Computed values

| crystal | symmetry | functional | result |
|---|---|---|---|
| Pa₄AmO₁₀ | R-3m, #166 | r²SCAN | nearest-neighbour Pa–O distance 2.14 Å; nearest-neighbour Am–O distance 2.44 Å |
| Ca3Zn4Al2 | C2/m | r²SCAN | nearest-neighbour Zn–Al distance 2.59 Å; nearest-neighbour Ca–Zn distance 3.02 Å |
| SrTeSe₂ | Pm, #6 | r2SCAN+rVV10 | nearest-neighbour Te–Se distance 2.69 Å; nearest-neighbour Sr–Se distance 3.14 Å |
| CoNi3Rh | C2/c | r²SCAN | nearest-neighbour Co–Ni distance 2.48 Å; distance between nearest nickel atoms 2.48 Å; nearest-neighbour Co–Rh distance 2.51 Å |
| Y₇PtS₅ | Cmcm, #63 | r²SCAN | nearest-neighbour Y–S distance 2.71 Å; nearest-neighbour Y–Pt distance 2.85 Å |
| Ba₂CuFe₂F₁₄ | P-1, #2 | r2SCAN+U | nearest-neighbour Cu–F distance 1.74 Å; nearest-neighbour Fe–F distance 1.74 Å; nearest-neighbour Ba–F distance 2.53 Å |
| Fe2PtAu | Pmmm | r²SCAN | distance between nearest iron atoms 2.53 Å; nearest-neighbour Fe–Pt distance 2.68 Å; nearest-neighbour Pt–Au distance 2.73 Å |
| In5Sb | Cmmm | r²SCAN | distance between nearest indium atoms 3.05 Å; nearest-neighbour In–Sb distance 3.05 Å |
| K3TmOs2O9 | P-3m1 | r²SCAN | nearest-neighbour Os–O distance 1.87 Å; nearest-neighbour Tm–O distance 2.18 Å; nearest-neighbour K–O distance 2.78 Å |
| NaAgAs₂O₆ | C2/c, #15 | r²SCAN | nearest-neighbour As–O distance 1.64 Å; nearest-neighbour Ag–O distance 2.31 Å; nearest-neighbour Na–O distance 2.31 Å |
| HfMnZn₁₁ | C2/m, #12 | r²SCAN | distance between nearest zinc atoms 2.51 Å; nearest-neighbour Mn–Zn distance 2.54 Å; nearest-neighbour Hf–Zn distance 3.00 Å |
| L10 CoNi | - | r²SCAN | distance between nearest cobalt atoms 2.43 Å; distance between nearest nickel atoms 2.43 Å |